Compound  Space group  Functional  Remark  E_f [eV atom⁻¹]
cubic Co₃NRh  Pm3̄m  RPA@PBEsol  doubtful: it includes the strain energy of another functional's geometry  0.12
monoclinic CaMn₂Te₄Tl₂  C2/m  GGA-PBEsol  -  -0.47
triclinic AgF₆Ti  P1̄  r²SCAN  -  -2.78
monoclinic As₄GaIn₇P₄  Pm  PET-OMat-S (machine-learned potential)  -  -0.24
tetragonal LiO₆TiZr₂  I4/m  SevenNet-0 (machine-learned potential)  -  -2.71
tetragonal HfNNb  P4/nmm  optB86b-vdW  -  -1.26
monoclinic CoCr₂NiRh₂  Pm  MS2  doubtful: it includes the strain energy of another functional's geometry  0.07
tetragonal MgNiSc₂  P4/mmm  PET-OMat-S (machine-learned potential)  -  -0.28
Co5Al  P4/mmm  GGA-PBEsol  -  -0.10
Ba2Sr2TiGeS8  Pm  MS1  doubtful: it includes the strain energy of another functional's geometry  -1.77
orthorhombic AlCoPtTi  Pmma  SevenNet-0 (machine-learned potential)  -  -0.73
tetragonal MgPd₂Pt  P4/mmm  r²SCAN  -  -0.53
monoclinic Bi₂SbSc₆Te₃  C2/m  LDA  doubtful: it includes the strain energy of another functional's geometry  -1.08
monoclinic Au₂Ca₄S  P2₁/m  HSE  doubtful: it includes the strain energy of another functional's geometry  -0.84
In4Ge4Te3S  Pm  PET-OMat-S+D3(BJ) (machine-learned potential)  -  -0.21
Zr3Si3N8  R3  PET-OMat-S (machine-learned potential)  -  -1.16
tetragonal Ga₃La  I4/mmm  PET-OMat-S (machine-learned potential)  -  -0.47
rhombohedral Ag₃As₂K₃  R3̄m  r²SCAN  -  -0.45
monoclinic BaO₃Sb  C2/m  HSE  -  -2.07
trigonal AgAuNiSb  P3m1  PET-OMat-S (machine-learned potential)  -  0.17
orthorhombic BiSb₃Ti₂  Fmm2  r²SCAN  -  -0.35
tetragonal Ag₄CdSc₅  P4/mmm  r²SCAN-L  -  -0.22
monoclinic CaK₂O₄Sn  P2/m  GGA-PBEsol  -  -2.04
SrHfS3  I4/mcm  MS0  -  -1.91